Relaxed structures from a DFT study of these cases:
- P on Si's site with added H near the interface of HfO2/SiO2 on Si0.75Ge0.25(001) strained to Si
- P on Si's site near the interface of HfO2/SiO2 on Si0.75Ge0.25(001) strained to Si

They can include metastable forms and reference structures, such as a clean host or a free molecule. Learned potentials proposed many of the starting structures, and made any amorphous part.

A periodic cell (Ge22H5Hf33O130PSi99, charge +2), relaxed in r2SCAN:
290
Lattice="10.8885 0 0 0 10.8885 0 1.0626 -0.3853 38.1647" pbc="T T T"
O 2.91 2.679 0.085
O 8.386 8.051 0.149
Si 4.098 3.797 0.196
Si 9.531 9.206 0.183
Si 4.148 9.308 0.249
Si 1.645 1.678 0.292
Si 2.058 6.986 0.257
Si 7.559 1.734 0.442
Si 7.267 6.905 0.382
Si 9.213 3.496 0.451
Si 0.314 8.071 1.471
Ge 2.892 10.866 1.504
Si 8.572 -0.015 1.608
Si 5.742 2.706 1.578
Si 3.128 5.432 1.613
Ge 5.657 8.102 1.62
Ge 0.128 2.677 1.749
Ge 8.373 5.307 1.708
Si 4.368 1.289 2.894
Si 9.889 6.706 2.921
Si 1.599 9.436 2.938
Ge 7.095 9.533 2.941
Ge 1.632 4.125 2.966
Si 9.835 1.207 3.147
Si 6.992 4.003 3.102
Si 4.416 6.707 3.082
Si 5.686 -0.043 4.341
Ge 3.009 2.645 4.324
Si 2.997 8.104 4.325
Ge 8.483 8.075 4.315
Si 8.419 2.628 4.394
Si 0.276 5.422 4.403
Si 0.335 10.754 4.436
Si 5.736 5.372 4.493
Si 7.061 1.272 5.715
Si 9.819 3.998 5.736
Si 1.668 6.752 5.71
Si 4.374 9.437 5.72
Si 9.826 9.425 5.744
Si 1.674 1.268 5.767
Si 4.352 3.99 5.757
Si 7.142 6.728 5.79
Si 0.29 2.635 7.114
Ge 5.693 2.588 7.128
Ge 3.001 5.375 7.121
Si 8.521 5.375 7.143
Ge 0.289 8.052 7.118
Si 5.754 8.092 7.12
Si 3.051 10.805 7.112
Ge 8.441 10.807 7.106
Si 9.834 1.274 8.493
Si 1.64 3.989 8.494
Ge 7.098 4.009 8.482
Si 4.414 6.719 8.497
Si 7.099 9.434 8.515
Ge 1.653 9.47 8.515
Si 4.38 1.193 8.55
Si 9.877 6.695 8.553
Si 3 2.604 9.809
Si 8.527 8.122 9.842
Si 11.135 -0.085 9.899
Ge 8.448 2.6 9.912
Si 0.372 5.355 9.931
Si 5.726 5.35 9.88
Ge 3.055 8.066 9.914
Si 5.757 10.734 9.948
Si 7.188 6.724 11.11
Si 1.662 1.256 11.164
Si 4.394 3.885 11.189
Si 9.863 3.993 11.205
Si 7.096 1.194 11.329
Si 9.827 9.435 11.333
Si 1.75 6.704 11.357
Si 4.412 9.379 11.357
Ge 11.149 2.569 12.545
Ge 8.499 5.405 12.547
Ge 3.03 -0.027 12.614
Si 5.73 2.579 12.646
Si 3.165 5.255 12.63
Ge 5.874 7.918 12.675
Si 0.368 8.105 12.686
Si 8.419 10.751 12.759
P 5.114 5.904 13.799
Ge 1.614 4.022 13.917
Si 6.919 4.205 13.855
Si 9.683 1.374 14.04
Si 9.832 6.79 14.018
Si 1.601 9.589 14.021
Si 4.351 1.32 14.106
Ge 6.987 9.447 14.304
Si 2.668 2.468 15.286
Si 8.563 3.075 15.302
Si 10.941 5.182 15.25
Si 11.301 0.258 15.363
Si 8.563 8.092 15.495
Si 5.123 10.468 15.491
O 1.578 1.337 15.741
O 9.761 4.116 15.728
Si 3.126 9.072 15.746
O 3.512 7.484 15.825
Si 4.894 6.66 15.89
H 6.047 7.561 16.135
H 0.789 5.772 16.379
O 8.014 2.302 16.614
O 3.058 3.265 16.635
H 5.615 0.039 16.819
O 10.898 10.458 16.8
O 4.886 5.535 16.999
O 8.725 7.931 17.09
O 2.379 9.358 17.154
Si 0.963 9.667 17.891
O 6.386 3.696 17.977
Si 7.733 2.807 18.153
Si 2.52 3.349 18.173
O 0.998 3.964 18.208
O 10.001 5.91 18.158
O 11.05 8.316 18.262
Si 5.193 4.712 18.361
Si 9.685 7.471 18.388
O 9.144 3.497 18.599
O 2.567 1.857 18.761
Si 10.443 4.477 18.831
O 3.738 4.186 18.869
O 7.266 1.62 19.113
O 1.361 10.448 19.219
O 5.845 5.656 19.483
O 8.902 7.769 19.78
Si 1.877 0.944 19.902
O 6.62 10.174 20.147
O 11.392 1.722 20.285
Si 7.446 0.676 20.424
O 10.665 4.738 20.384
O 9.073 0.495 20.506
Si 6.324 5.301 21.005
O 2.827 0.688 21.157
O 7.777 4.647 21.216
Si 10.249 1.245 21.306
Si 9.132 8.096 21.381
Hf 5.934 8.935 21.514
O 5.221 4.263 21.617
O 10.325 9.057 21.643
O 6.336 6.793 21.656
O 7.016 1.293 21.838
O 3.185 5.857 21.797
Hf 9.655 4.591 22.032
O 4.081 8.334 22.012
O 9.855 2.563 22.212
O 9.265 6.697 22.24
O 7.813 8.696 22.218
O 1.488 7.817 22.268
O 2.796 3.24 22.38
Si 3.822 4.477 22.372
O 10.833 0.379 22.539
Si 2.944 7.288 22.503
O 5.274 10.411 22.751
Hf 3.118 1.154 23.084
O 11.246 4.929 23.313
Hf 11.497 9.334 23.256
Hf 7.522 6.764 23.503
O 2.49 10.052 23.502
Hf 6.472 0.953 23.75
O 4.862 2.105 23.817
O 1.48 1.893 23.903
O 6.41 5.141 23.931
O 3.756 4.754 24.01
O 8.796 4.941 24.1
Hf 10.333 1.618 24.211
O 8.299 2.042 24.227
O 3.269 7.319 24.181
O 5.812 7.73 24.18
Hf 1.795 3.906 24.346
Hf 4.352 9.293 24.294
O 11.392 7.889 24.772
O 10.577 -0.243 24.906
Hf 10.364 6.092 24.914
O 8.677 7.51 24.97
O 6.164 10.202 25.04
Hf 7.419 3.695 25.132
Hf 4.976 6.03 25.126
O 3.671 0.448 25.262
O 10.938 3.192 25.439
O 1.322 5.558 25.643
O 6.492 1.718 25.791
O 2.667 3.073 26.049
O 5.537 4.129 26.003
Hf 2.076 7.396 26.119
Hf 4.538 2.305 26.173
O 3.652 8.82 26.183
O 6.646 6.298 26.47
O 3.689 6.098 26.66
O 8.542 9.767 26.699
O 9.736 6.039 26.791
Hf 6.724 -0.259 26.924
Hf 10.438 10.463 26.941
O 1.404 0.826 27.019
O 7.945 3.774 27.028
Hf 8.228 7.607 26.97
O 1.182 9.149 27.02
O 9.874 1.508 27.123
Hf 2.948 10.495 27.069
Hf 0.899 2.764 27.306
O 4.713 0.682 27.572
O 6.43 8.783 27.731
Hf 6.427 4.865 27.983
O 4.975 3.255 28.223
O 1.834 6.962 28.213
O 9.858 7.952 28.259
O 7.301 1.054 28.37
O 10.345 3.937 28.366
Hf 8.822 2.51 28.506
O 2.256 3.809 28.467
Hf 3.206 5.581 28.622
O 7.922 6.136 28.696
Hf 9.861 5.863 28.934
O 5.134 6.269 28.989
O 2.694 9.711 29.021
O 10.551 10.376 29.028
Hf 11.617 8.543 29.142
Hf 5.623 1.715 29.393
O 0.896 1.895 29.498
O 7.223 3.447 29.54
Hf 5.724 8.232 29.547
O 5.398 10.414 29.879
O 3.704 1.461 30.043
Hf 2.354 2.949 30.345
O 11.03 6.926 30.282
O 9.24 1.907 30.411
O 2.928 5.081 30.528
O 7.329 8.122 30.54
Hf 10.859 0.518 30.734
Hf 3.56 10.314 30.665
O 9.482 4.669 30.9
O 4.332 8.39 31.008
O 11.734 9.364 31.045
O 5.803 2.498 31.381
Hf 7.879 3.238 31.527
O 1.921 0.839 31.752
O 1.024 3.69 31.765
Si 10.54 4.485 32.098
Si 7.67 8.384 32.097
O 3.455 3.343 32.242
O 7.045 4.924 32.223
Hf 11.123 7.845 32.285
O 9.845 0.108 32.42
O 2.351 7.186 32.414
O 9.132 7.836 32.382
O 7.426 9.945 32.417
Hf 2.471 5.16 32.592
Si 4.798 2.575 32.665
O 7.756 1.699 32.77
O 11.193 5.788 32.783
O 3.192 9.808 32.83
O 6.459 7.586 32.936
Si 8.364 0.237 33.042
O 4.244 1.09 33.05
Si 2.731 0.448 33.129
O 4.697 5.917 33.094
Hf 4.022 7.917 33.1
O 9.748 3.54 33.198
Si 6.345 5.924 33.244
O 5.425 3.29 33.994
O 11.195 8.681 34.091
O 1.918 0.735 34.46
O 2.414 5.139 34.559
O 8.226 0.023 34.665
O 7.17 5.81 34.655
Si 9.972 3.385 34.85
O 3.394 7.563 34.968
O 11.499 2.838 35.209
O 8.79 2.455 35.414
O 9.632 4.862 35.405
O 9.257 7.423 35.409
O 3.481 2.508 35.493
Si 5.108 2.758 35.51
Si 10.76 8.083 35.509
Si 1.951 1.921 35.567
Si 8.486 6.01 35.591
Si 2.428 6.388 35.575
Si 7.796 1.191 35.684
O 6.186 1.528 35.669
O 11.816 6.92 35.899
O 5.457 3.75 36.769
O 10.83 9.161 36.764
O 1.872 1.221 37.037
O 2.862 5.795 37.041
O 7.89 5.916 37.108
O 8.137 0.699 37.187
H 5.88 9.492 37.218
H 10.797 3.572 37.319
O 4.101 7.82 37.955
